Calculated properties

GaEt3 adsorbed on bare rutile TiO2(110), coverage 0.87 per nm², intact / r2SCAN+rVV10 (remark: at best metastable, as a reacted form is lower in r2SCAN+rVV10) / shortest Ga(adsorbate)-O(surface) bond length: 2.13 Å / largest adsorption-induced change in Ga-C bond length: 0.058 Å / largest adsorption-induced change in C-H bond length: 0.011 Å
the reaction Al(CH3)3* → Al(CH3)2* + CH3* on Al/Rh-terminated RhAl(110) precovered with 15.8 Rh per nm², 1.01 nm² cell / harmonic transition-state theory on RPBE//rev-vdW-DF2 (remark: only an estimate, as no saddle converged; further bonds break past the saddle) / log10 of the reaction probability per gas-surface collision at 300 °C: 0.0
2H-molybdenum(IV) selenide, cerium substitutional on molybdenum / r2SCAN+rVV10 with HSE06 band edges (remark: a further charge may be stable; not checked against measurements) / upper limit of the stable charge-state range: 0.00 e / lowest stable charge state q: -2 e
AlCl3 adsorbed on Al/Co-terminated CoAl(110) precovered with 14.3 Al per nm², 0.91 nm² cell / rev-vdW-DF2 / net atoms-in-molecules (AIM) charge of the adsorbate: -1.28 e / ΔΦ (after minus before adsorption): 0.43 eV / highest harmonic wavenumber of the adsorbate: 333 cm⁻¹
amorphous In-Ga-Zn-O (In:Ga:Zn = 1:3:6), In atom (neighbours O at 2.10, 2.11, 2.13, 2.21 and 2.29 Å; nearest metal Zn at 3.19 Å; 4.59 Å from the defect) at an O vacancy holding one H (charge 0; as H on metal; the missing O was bonded to 1 Ga and 3 Zn; nearest metals Zn at 1.5 Å, Zn at 1.9 Å, Zn at 2.3 Å, Ga at 2.5 Å and In at 3.6 Å) / DFT (r2SCAN) (remark: a learned potential made the glass; it may ionize in a larger cell; this form is never the stable one in HSE06) / s-projected atomic spin population (PAW sphere): 0.006 electrons / spin-up minus spin-down p occupancy of the atom's PAW sphere: 0.004 electrons / l = 2 spin population in the atom's PAW augmentation sphere: 0.001 electrons
tetragonal titanium trialuminide (TiAl3) (I4/mmm, No. 139), D022 structure, in shear on (001) along [010], other stresses relaxed / DFT (r2SCAN) / stored elastic energy under 1.4% shear deformation: 1.0 meV/atom / stored elastic energy under 3.5% shear deformation: 6.3 meV/atom / stored elastic energy under 7% shear deformation: 24.8 meV/atom / stored elastic energy under 10.5% shear deformation: 54.8 meV/atom / stored elastic energy under 14% shear deformation: 94.6 meV/atom / stored elastic energy under 17.5% shear deformation: 141.8 meV/atom
Mo-on-Mo(111) thermal ALD with bis(η5-cyclopentadienyl)dihydridomolybdenum dosed before N2H4 in each cycle, doses: 10 Pa for 2 s then 100 Pa for 10 s, with 5 s purges / a mean-field microkinetic model on r2SCAN+rVV10//rev-vdW-DF2 (worse than guessing on published processes) (remark: this model missed its lab check; the precursor already loosens a ligand as it lands; the model has no sink for the precursor's carbon, so any that stays limits growth; saturation is unsure, as dense layers rebuild the surface; no growth of Mo, with solid MoC favoured; that may be false, as this functional puts deposition too far uphill) / net Mo deposition per ALD cycle at 300 °C: 0.00 atoms/nm² / net Mo deposition per ALD cycle at 400 °C: 0.00 atoms/nm²
orthorhombic dinickel silicide (Ni2Si) (Pnma, No. 62), Re impurity, rich limits set by the pure elements or spontaneous vacancies, ignoring other compounds / RPBE on r2SCAN geometries (remark: the same calculation in r2SCAN missed its lab check) / equilibrium activation energy for diffusion by the Ni vacancy mechanism, relative to its most stable site (Ni-rich limit): 2.69 eV / activation energy for Ni-vacancy-mediated diffusion at equilibrium under Si-rich conditions, referenced to the most stable site: 1.92 eV
luzonite-type Ga3AlAs4, nickel substitutional on aluminum, an ordered alloy / hybrid DFT (HSE06) (remark: a charge may not be stable; this method missed its lab check on levels) / free-to-bound emission linewidth at room temperature (hole capture in charge state -2): 0.24 eV
monoclinic hafnium dioxide (P2_1/c, No. 14), tungsten interstitial, net spin 1 μB at charge +5 and 0 μB at charge +4 / hybrid DFT (HSE06) (remark: the spin is unsure; an unsure charge correction; the host also self-traps holes; such barriers missed their lab check, and real ones can be far lower) / classical thermal barrier for hole capture from the 1D configuration-coordinate model, starting charge state +4: 0.33 eV / activation barrier for capture of a hole at charge +4, Marcus model: 0.31 eV
Ge–Ge bond scission in Ge(OH)3-GeH3 (Ge cluster model) by aqueous HF2⁻ in the presence of NH4⁺, 3 further explicit waters, etchant at 1 mol/L, its parts already together, associative path / LC-ωPBE-D3(BJ)/SMD//B3LYP-D4 (remark: this method missed its lab check) / G_rel of the product complex (25 °C, reference: infinitely separated reactants): -5.8 kJ mol⁻¹
cubic GaAl3P4 (P-43m, No. 215), palladium substitutional on aluminum, an ordered alloy / r2SCAN with HSE06 band edges (remark: less sure for a partly filled d or f shell; a charge may not be stable) / charge-state transition level (2+/+) referenced to the VBM: 0.12 eV / charge-state transition level (2+/+) under the CBM: 2.19 eV
Si(NHSiH3)(NH2)2-NH2 + HO2⁻ (O-O intact) in aqueous solution, Si-N bond cleavage (silicon nitride cluster model), 3 further explicit waters, etchant at 1 mol/L, associative path / r2SCAN-D4/SMD//B3LYP-D4 (remark: this method missed its lab check; the change with temperature is unreliable; ωB97M-V's Si-N barriers are far below those from measured etch rates) / decadic logarithm of the Eyring–Polanyi rate per bond in s⁻¹ at 80 °C with etchant at 1 mol dm⁻³: 6.1
amorphous Si3N4 with F and NH surface densities of 4.3 and 4.3 nm⁻², respectively, etch step (*N)3SiF + CH3F(g) → (*N)2SiF2 + *N(CH3) (CH3F breaking the Si-N back bond), at the Si that starts bonded to F at 1.58, N at 1.73, N at 1.77 and N at 1.80 Å, whose 1.80 Å bond breaks, 1.16 nm² cell / RPBE//r2SCAN+rVV10 (remark: not checked against measurements; one patch of a glass that a learned potential made; one site of one small amorphous model; the surface is metastable, as it has a lower form) / adsorption energy E_ads before reaction (negative = exothermic): -0.02 eV
clean MgO(100) surface, N atom (bonded to 2 C and Hf, and to Mg of the surface; one of 3 alike) of intact adsorbed Hf(NEtMe)4, coverage 0.71 per nm² / r2SCAN ΔSCF on r2SCAN+rVV10 geometries (remark: not checked against measurements) / N 1s BE shift with respect to N attached to 2 C and one Hf in gas-phase tetrakis(ethylmethylamino)hafnium: -0.45 eV / N 1s BE shift due to initial-state effects, relative to N coordinated by 2 C and Hf in gas-phase TEMAH: 0.34 eV / contribution of final-state effects to the N 1s XPS shift relative to nitrogen bonded to 2 C and Hf in gaseous tetrakis(ethylmethylamido)hafnium: -0.79 eV
zinc(II) selenide (ZnSe), chromium substitutional on zinc, net spin 4 μB at charge 0 and 5 μB at charge -1 / HISS (remark: such values missed their lab check) / Eem^vert (e⁻ capture, initial q = 0): 0.18 eV / vertical electron photoionization energy of the defect in charge state -1: 0.63 eV / vertical emission energy for radiative hole capture at charge state -1: 2.23 eV / vertical photoionisation energy for hole release from charge state 0: 2.68 eV
amorphous In-Ga-Zn oxide (In:Ga:Zn = 1:3:2), Ga atom (neighbours O at 1.82, 1.82, 1.84 and 1.93 Å; nearest metal Zn at 2.82 Å; 3.68 Å from the defect) at an O vacancy (charge +2; the missing O was bonded to 1 In, 1 Ga and 2 Zn; nearest metals Ga at 2.0 Å, Zn at 2.1 Å, Zn at 2.5 Å, In at 2.7 Å and Ga at 3.5 Å) / HSE06 on r2SCAN geometries (remark: such values missed their lab check; a learned potential made the glass; includes a lasting rearrangement of the glass; the sign means little, as η is near 1) / quadrupole interaction constant C_Q of the ⁷¹Ga nucleus: 13.6 MHz / quadrupolar asymmetry: 0.92
In-Zn-O in the amorphous phase (In:Zn at. ratio 2:1), O atom (bonded to 4 In; 2.77 Å from the defect) at interstitial H (charge -1; as H on metal; nearest metals In at 1.8 Å, Zn at 2.2 Å, Zn at 2.5 Å, In at 2.7 Å and In at 3.0 Å) / LAK on r2SCAN geometries (remark: such values missed their lab check; a learned potential made the glass; usually not the lowest form at this charge; includes a lasting rearrangement of the glass) / ¹⁷O C_Q: 2.06 MHz
Al3O3N (amorphous), reaction Al-N + H2 → Al-H + H-N of one molecule with one Al-N bond, at one 1.89 Å bond picked as typical, with the attacked Al bonded to 1 O and 3 N, and the leaving N to 4 Al at angles of 82°, 88° and 114° to the bond / PBE0-D3(BJ) on r2SCAN+rVV10 geometries (remark: a learned potential made the glass) / theoretical supercell bandgap at the Γ point prior to insertion of the molecule: 5.35 eV / theoretical Γ-point band gap of the supercell in the pre-reaction complex: 5.34 eV
surface step CoCl2* + SiH3* → CoCl* + SiH3Cl* on the Co/Si-terminated (110) face of CoSi2 / rev-vdW-DF2 (remark: this method puts whole depositions too far uphill) / reaction energy E_rxn, non-interacting separate adsorbates: 0.08 eV
amorphous Ga-Zn oxide (Ga:Zn = 1:2), O atom (bonded to 4 Zn; 3.94 Å from the defect) at interstitial H (charge +1; as a hydroxyl; nearest metals Ga at 2.4 Å, Zn at 2.4 Å, Zn at 2.5 Å, Zn at 2.9 Å and Zn at 3.0 Å) / DFT (r2SCAN) (remark: such values missed their lab check; a learned potential made the glass; includes a lasting rearrangement of the glass) / ¹⁷O C_Q: -1.71 MHz / quadrupolar asymmetry: 0.60
single Sb_ad on bare, dimerized Si(100) (buckled, p(2×2)), unreacted with the surface / r2SCAN+rVV10 (remark: this method missed its lab check; the intact adatom is only metastable) / Eb = E_slab + E_atom − E_slab+atom: 3.00 eV
m-zirconium oxide, vacancy–germanium complex (V_O–Ge_Zr), charge +1, spin 1/2, on the O site with 3 Zr at a mean 2.09 Å, about C1 symmetry, nucleus: O with 3 Zr at 2.04 to 2.21 Å, 2.81 Å from the atom with the most spin / hybrid DFT (HSE06) (remark: this charge is never the stable one) / site-projected net spin of p character (PAW sphere): 0.039 electrons
orthorhombic titanium disilicide (TiSi2) (Fddd, No. 70), rhenium substitutional on titanium / DFT (r2SCAN) (remark: not checked against measurements) / solution energy of Re relative to bulk Re and bulk Ti: 0.42 eV